DFT results

Crystal, Space group, Functional, Surface energy [J/m²]
Sb2Br5Cl(1 -1 0) slab, "P1, triclinic", r2SCAN+rVV10, 0.14